DFT results

[r²SCAN+U+rVV10] triclinic MnInF3 (010) surface [P-1], top layer F, then In, from the bulk band edges: ionization energy = 4.56 eV